DFT results

In3Ga2P3Sb2 (R3m), +2% uniaxial strain along [1-100] by PBEsol → min. optical phonon freq. at Γ (imag. as negative) 24.64 1/cm
FePtF6 (R-3), in the unit cell of CuPtF6 by PET-OMat-S (machine-learned potential) → min. optical phonon freq. at Γ (imag. as negative) 132.3 1/cm
BaPAs (P2_1/m) by HSE06 → min. optical phonon freq. at Γ (imag. as negative) 67.22 1/cm
VCr2 (I4/mmm) by HSE06 → min. optical phonon freq. at Γ (imag. as negative) 245.9 1/cm
Mg2Hg2SSeTe2 (Cmm2) by r²SCAN → min. optical phonon freq. at Γ (imag. as negative) 15.18 1/cm
In2Ga2As3Sb (P3m1), -0.5% (0001) biaxial strain by r²SCAN → min. optical phonon freq. at Γ (imag. as negative) 30.39 1/cm
LaAgSi (I4_1md), +2.4% biaxial strain parallel to (001), zero out-of-plane strain by PET-MAD-S 1.6 (machine-learned potential) → min. optical phonon freq. at Γ (imag. as negative) 60.87 1/cm
ScPdCuGe2 (I-4m2) by PBEsol → min. optical phonon freq. at Γ (imag. as negative) 92.43 1/cm
MgBeGe2As4 (I-4) by MACE-MPA-0 (machine-learned potential) → min. optical phonon freq. at Γ (imag. as negative) 81.16 1/cm
InGaPSb (R3m) by PBEsol → min. optical phonon freq. at Γ (imag. as negative) 29.82 1/cm
Nb3FeRh2 (P4/mmm) by PBEsol → min. optical phonon freq. at Γ (imag. as negative) 80.83 1/cm
3R-gallium selenide, +2% strain applied along the [1-100] axis by HSE06+D3 → min. optical phonon freq. at Γ (imag. as negative) 57.53 1/cm